Simulation summary

1. AlN (space group F-43m), B on Al's site at the intrinsic stacking fault on (111), charge 0: r²SCAN (VASP) (remark: not checked against measurements; no larger than its uncertainty) change in the fault energy per 1% of sites (of the Al sites, estimated for a dilute random solution) 0.4 mJ/m²
2. gaseous AsEt3, name: triethylarsine: binary-encounter-Bethe (BEB) theory on Hartree-Fock orbitals with an ωB97M-V threshold (remark: not checked against measurements) total electron-impact ionization cross section at 10 eV 0.487 Å², total electron-impact ionization cross section at 12 eV 1.27 Å², total electron-impact ionization cross section at 15 eV 3.12 Å², total electron-impact ionization cross section at 20 eV 7.70 Å², total electron-impact ionization cross section at 30 eV 14.4 Å², total electron-impact ionization cross section at 50 eV 19.7 Å²
3. ZnGaInO4 (space group P2/m), vacancy–vacancy complex (Vac_In–Vac_O), with its cations ordered, in its lowest form at each charge: HSEsol (remark: not checked against measurements) transition level above valence band (0/-1) 1.00 eV, pressure coefficient of the transition level's height above the valence band (0/-1) -7 meV/GPa, pressure coefficient of the transition level's depth below the conduction band (0/-1) 30 meV/GPa
4. aqueous [Pb(C3H4N2)(H2O)4]²⁺, roughly square pyramidal, singlet, ligand bound by 1 ring N, protonated at ring N; ligand, in any protonation state: pyrazole: ωB97M-V/SMD//B3LYP-D4 with no outer waters HOMO energy -9.868 eV, LUMO energy (may be a diffuse state) 0.399 eV, continuum solvation energy -882.8 kJ/mol, dipole moment (about the center of mass) 10.93 D
5. ZrHfO4 (space group Pc), F–vacancy complex (F_O–Vac_O), an ordered alloy, in its lowest form at each charge: r²SCAN (remark: not checked against measurements) relaxation volume (charge -3, Fermi level at the valence band top) 7.7 Å³, relaxation volume (charge -3, Fermi level at the conduction band bottom) 1.4 Å³, slope of the formation energy with tensile biaxial strain in the (001) plane (charge -3, Fermi level at the valence band top) -18 meV/%, slope of the formation energy with tensile strain under uniaxial stress along [100] (charge -3, Fermi level at the valence band top) 108 meV/%
6. reaction Ni(CH2CHCH2)Cp(g) + SiH3N(CH3)2(g) → NiSi(s) + 8/5 CpH(g) + CH3NCH2(g) + 11/5 H2(g): rev-vdW-DF2 (remark: this method missed its lab check, putting depositions too far uphill) electronic reaction energy 0.07 eV, reaction free energy with each gas at 1 bar (200 °C) -1.88 eV, reaction free energy with each gas at 1 bar (300 °C) -2.22 eV, reaction free energy with each gas at 1 bar (400 °C) -2.56 eV
7. a-Si4O5N2, reaction Si-O + H2O → Si-OH + H-O of one molecule with one Si-O bond, at one 1.62 Å bond picked as typical, with the attacked Si bonded to 3 O and 1 N, and the leaving O to 2 Si at an angle of 124° to the bond, with the molecule beside it, before it reacts: r²SCAN+rVV10 (remark: a learned potential made the glass) distance from the attacked Si to the leaving O 1.62 Å, distance from the attacked Si to the molecule's O 3.32 Å, distance from the molecule's O to the transferred H 0.97 Å, distance from the leaving O to the transferred H 3.43 Å
8. C (space group Fd-3m), Zr on C's site, neutral: HSE06 (partly with r²SCAN force constants) + T-matrix and Boltzmann transport (remark: the same calculation in r2SCAN missed its lab check; from a small supercell, whose images affect the defect strongly) lattice thermal conductivity at 300 K (1e17 defects/cm³) 2570 W/(m K), lattice thermal conductivity at 300 K (1e18 defects/cm³) 2320 W/(m K), lattice thermal conductivity at 300 K (1e19 defects/cm³) 1450 W/(m K), lattice thermal conductivity at 300 K (1e20 defects/cm³) 462 W/(m K)
9. gas-phase reaction POCl3 + HF → POFCl2 + HCl: ωB97M-V//PBE0-D3(BJ) (remark: not checked against measurements; the barrier from the reactants' complex may be much higher) activation enthalpy at 298 K (one step, from separated reactants) 192.7 kJ/mol, Gibbs energy of activation at 298 K and 1 bar (one step, from separated reactants) 231 kJ/mol, Gibbs energy of activation at 500 K and 1 bar (one step, from separated reactants) 259 kJ/mol, Gibbs energy of activation at 700 K and 1 bar (one step, from separated reactants) 286 kJ/mol
10. gas-phase dissociative ionization e⁻ + As(iPr)Cl2 → As(iPr)Cl⁺ + Cl + 2 e⁻: B2GP-PLYP-D3(BJ)//ωB97X-D3(BJ) (remark: not checked against measurements) thermochemical threshold energy at 0 K 11.21 eV
11. H-terminated Si0.5Ge0.5(100)-(2×1) (one H per dimer atom), band of the symmetric N-C stretch of CH3 bonded to N (mixed with the rock of CH3 bonded to N; 3 modes per cell) at the reacting site after the step Si-H* + Hf(NMe2)4 → Si-Hf(NMe2)3* + HNMe2, 1.2 nm² cell: GGA-PBEsol (remark: one random arrangement of the alloy; the product may have lower forms) harmonic wavenumber (intensity-weighted mean) 952 cm-1
12. bare (001) face of TiSi2 in the C54 structure (Strukturbericht notation), reaction aniline → C6H6N* + H* (by C-H scission), 1.57 nm² cell: r²SCAN+rVV10 (remark: the slab has a lower form) C-H distance at the transition state (a bond that the reaction breaks) 1.54 Å, lower bound on the transition state's imaginary frequency 1243 cm-1
13. Cl atom transfer from adsorbed TaCl4 to the Al-terminated Al3Ta(110) surface, leaving TaCl3*: RPBE//rev-vdW-DF2 (remark: this method puts whole depositions too far uphill; the program warned about an electronic state) reaction energy (each species adsorbed separately) -0.04 eV
14. Ti(NMe2)4 adsorbed on θ-TaN(0001), with a full layer of NH in the places of the next N, coverage 1.12 per nm², intact: r²SCAN+rVV10 (remark: an idealized termination) shortest nonbonded distance from adsorbate H to surface H 1.94 Å, largest change in Ti-N bond length on adsorption 0.019 Å, largest change in C-H bond length on adsorption 0.013 Å
15. amorphous Si3N4 capped with amorphous Al2O3, N atom (bonded to 1 Si at 1.71 Å and 3 Al at 1.85 to 1.98 Å; 0.6 Å into the amorphous Al2O3 from the interface) in a stack: HSE06 ΔSCF (remark: atoms' shifts narrowly missed their lab check; one small model of the interface; the band offset between the layers probably has the wrong sign) core-level N 1s binding-energy shift (relative to the mean line inside the amorphous Si3N4) 0.01 eV
16. F on O's site in amorphous In-Ga oxide (In:Ga = 2:1), at an O site originally bonded to Ga at 1.87 Å, Ga at 1.92 Å, In at 2.24 Å: HISS (remark: a learned potential made the glass; not checked against measurements; one site in one model; may include the glass's own relaxation; includes a lasting rearrangement of the glass) transition level below conduction band (+1/-1) -0.42 eV